Simulation summary

crystal; symmetry; system; method; remark; result
Ti2Fe2IrRhAl2; P-4m2; neutral Ir-on-Al antisite, 32-atom cell; r²SCAN; doubtful; "mean radial displacement of the defect's first coordination shell (positive outward) 0.040 Å; maximum host-atom displacement Δr_max 0.090 Å"
YRuZn2; I4/mmm; -; HSE; doubtful: it includes the strain energy of another functional's geometry; formation energy per atom -0.3 eV/atom
V3SnO8; P1; Ga on the vanadium site (site 3 of 3), 1 out of 9; HISS; -; "computed widest gap in the density of states around E_F 3.527 eV; computed occupied-unoccupied gap 3.527 eV; net spin magnetic moment per cell 7 μB; highest spin magnetic moment among all atomic sites 0.854 μB"
Cu2CrS4; I-42m; -; HSE12s; -; computed band-gap energy 1.3 eV
TiTa2Ru6Al3; P-3m1; neutral Ta vacancy, 36-atom host supercell; r²SCAN; -; density of states within about 0.4 eV of the Fermi energy 0.615 states/eV per atom
Ca2WO5; C2; (001) face, 21.5 Å thick film; r²SCAN; -; electron affinity (EA) 1.7 eV
Mg2Cd2Se3Te; C2; Sb on the Se site (site 2 of 2), 1 out of 12; BEEF-vdW; doubtful: it includes the strain energy of another functional's geometry; energy of substitution 2.7 eV
RbPdF6; -; (11-20)-oriented film, around 8 Å in thickness, indices relative to the ordered structure's axes, outermost F exchanged for Br; HSE; -; computed band-gap energy 0.0 eV